Formula, Symmetry, Theory, Result
ScPd2In2, P-3m1, DFT-r2SCAN, computed E_g 0.0 eV
Ti2VIr2CuAl2, P-4m2, DFT-r2SCAN, mean Bader atomic volume of titanium 9.4 Å³; mean Bader atomic volume of vanadium 12.0 Å³; mean Bader atomic volume of iridium 27.6 Å³; mean Bader atomic volume of copper 14.1 Å³; mean Bader atomic volume of aluminum 6.6 Å³
Fr2LiAsO4, Cmc2_1, DFT-r2SCAN, m_e* 0.36 m_0
NbSb3(PO4)6, R3, DFT-r2SCAN, n(Nb 4d) per atom summed over filled states 2.5; band center ε_4d − E_VBM of occupied Nb states -6.10 eV; n(Sb 5s) per atom summed over filled states 1.0; band center ε_5s − E_VBM of occupied Sb states -8.19 eV; n(Sb 5p) per atom summed over filled states 1.1; band center ε_5p − E_VBM of occupied Sb states -7.57 eV